Computed values

wz-AlN with Si and compensating vacancies on 6.25% and 2.08% of the cation lattice sites, respectively, (0001) film at +2% biaxial strain, one quasi-random Al44Si3N48 cell by DFT (LDA) (remark: the same calculation in r2SCAN+rVV10 missed its lab check) → thickness coupling coefficient kt² 13.9 %
layered hexagonal (held flat) Al0.67Sc0.33N with Mg on 8.33% of the cation sites and Hf on 8.33% of the cation sites, stress-free, one quasi-random Al24Sc16Hf4Mg4N48 cell by r2SCAN+rVV10 (remark: not checked against measurements) → ΔE relative to wurtzite 21.5 meV per formula unit
Mo(NH$_3$)F$_3$* → Mo(NH$_2$)F$_3$* + H* on the Mo/N-terminated β-Mo$_2$N(001) surface by RPBE//rev-vdW-DF2 (remark: this method puts whole depositions too far uphill) → reaction energy E$_{rxn}$, non-interacting separate adsorbates -0.74 eV
gas-phase dissociation SiMe2Cl → SiMeCl + CH3 by PBE0-D3(BJ)//ωB97X-D3(BJ) (remark: not checked against measurements) → D_0 2.54 eV
free-standing α-Al$_2$O$_3$(11-20) slab (corundum, R-3c) with 6 cation layers, indexed on a 4.8 × 4.8 × 13.0 Å cell, at -2% biaxial strain, bare by r2SCAN+rVV10 (remark: not checked against measurements) → average bond length in cation layer 1 from the surface (averaged over both surfaces) 1.832 Å, average bond length in cation layer 2 from the surface (averaged over both surfaces) 1.872 Å, average bond length in cation layer 3 from the surface (averaged over both surfaces) 1.880 Å
gaseous ZnMe(iBu), name: isobutyl(methyl)zinc by PBE0-D3(BJ)//ωB97X-D3(BJ) (remark: not checked against measurements) → adiabatic ionisation energy 8.14 eV
TiN (Fm-3m), dissolved Ta, rich limits set by the pure elements or spontaneous vacancies, ignoring other compounds by PBEsol on r2SCAN geometries (remark: not checked against measurements; this route is in doubt) → activation energy for interstitial diffusion at equilibrium under Ti-rich conditions, referenced to the most stable site 12.29 eV, activation energy for interstitial diffusion at equilibrium under N-rich conditions, referenced to the most stable site 14.82 eV
a free-standing (111) film of 2 cation layers cut from polar orthorhombic (Pca21) ZrO2, polar axis c, with 1 × (OH⁻ added on the positive face and H⁺ added on the negative face) per 46 Å² cell by one-shot HSE06 on r2SCAN+rVV10 orbitals and geometries (remark: not checked against measurements; sensitive to the arrangement of H; the k-mesh can miss a band edge) → electron affinity from the bulk CBM at the positive polar surface 2.03 eV, E$_{vac}$ − E$_{CBM}$(bulk) at the negative polar face 1.71 eV
silylation channel of the gas-phase MoOCl$_4$ + SiHCl$_3$ reaction leading to MoO(SiCl$_3$)Cl$_3$ + HCl by CCSD(T)//ωB97X-D3(BJ) (ωB97X-V for some structures) (remark: not checked against measurements; its basis overbinds saddles with such heavy atoms, so the barrier is probably too low) → H(TS) − H(separated reactants) at 298 K on the singlet (S = 0) surface 135.0 kJ mol⁻¹
MnP-type NiSi (Pnma) by hybrid DFT (HSE06) (remark: not checked against measurements) → ballistic conductance per unit area across the (111) plane 0.616 ×10¹⁵ S/m², ⟨G/A⟩ in the ballistic limit, averaged over all plane normals 0.598 ×10¹⁵ S/m²
amorphous In-Ga-Zn oxide (In:Ga:Zn = 10:1:1), O atom (bonded to 2 In and 1 Ga at 1.84 to 2.08 Å), defect-free, quenched sample 4 by DFT (r2SCAN) (remark: such values missed their lab check; a learned potential made the glass) → ¹⁷O quadrupolar coupling constant C_Q 5.89 MHz, EFG tensor asymmetry 0.31
peracetic acid oxidation of the Ge–Ge bond of the Ge model cluster Ge(GeH$_3$)$_2$F–GeH$_3$ in water, 3 further explicit waters, etchant at 1 mol/L, one-step oxidation by ωB97M-V/SMD//B3LYP-D4 (remark: this method missed its lab check; probably too high, as this functional overestimates saddles with a long O-O bond) → electronic energy of the transition state relative to the separated reactants (3 Ge-O bonds form, Ge-Ge breaks, O-O breaks and H transfer) 72.6 kJ/mol